Computed values

According to r²SCAN molecular dynamics, one impact of a neutral 25 eV Kr atom on initially clean buckled-dimer Si(100)-p(2×2) with 13.5 F atoms added per nm² (incident along the normal, on a line that passes 0.72 Å from F 1.0 Å above the top and 1.81 Å from Si 0.2 Å below the top, slab at 0 K, depths below the host's highest atom, negative above it) (remark: one trajectory, not a mean) has an instantaneous depth of the bombarding particle 55.9 fs into the trajectory of -1.11 Å, an instantaneous depth of the bombarding particle 76.8 fs into the trajectory of -0.54 Å, an instantaneous depth of the bombarding particle 235.9 fs into the trajectory of 0.72 Å, an instantaneous depth of the bombarding particle 337 fs into the trajectory of -0.27 Å, an instantaneous depth of the bombarding particle 421 fs into the trajectory of -1.57 Å and an instantaneous depth of the bombarding particle 541 fs into the trajectory of -3.65 Å.
According to r²SCAN molecular dynamics, one impact of a neutral 25 eV H atom on NH2/NH-terminated amorphous Si3N4 after structural rearrangement (incident along the normal, on a line that passes 1.12 Å from N 4.2 Å below the top and 0.41 Å from Si 5.2 Å below the top, slab at 0 K, depths below the host's highest atom, negative above it) (remark: the slab is thin for this impact; one trajectory, not a mean; a learned potential made the glass) has an instantaneous depth of the bombarding particle 0.1 fs into the trajectory of -0.89 Å, an instantaneous depth of the bombarding particle 1 fs into the trajectory of -0.26 Å, an instantaneous depth of the bombarding particle 2 fs into the trajectory of 0.37 Å, an instantaneous depth of the bombarding particle 2.9 fs into the trajectory of 1.00 Å, an instantaneous depth of the bombarding particle 3.8 fs into the trajectory of 1.63 Å and an instantaneous depth of the bombarding particle 4.7 fs into the trajectory of 2.26 Å.
At the r²SCAN molecular dynamics level, one impact of a neutral 50 eV Ar atom on clean m-HfO2(-111) (incident at 30° from the normal, on a line that passes 1.97 Å from O 1.0 Å below the top and 0.48 Å from Hf 1.5 Å below the top, slab at 0 K, depths below the host's highest atom, negative above it) (remark: one trajectory, not a mean) shows an instantaneous depth of the bombarding particle 27.9 fs into the trajectory of 0.11 Å, an instantaneous depth of the bombarding particle 40.9 fs into the trajectory of -0.84 Å, an instantaneous depth of the bombarding particle 52.3 fs into the trajectory of -1.95 Å, an instantaneous depth of the bombarding particle 58 fs into the trajectory of -2.50 Å and an instantaneous depth of the bombarding particle 69.4 fs into the trajectory of -3.62 Å.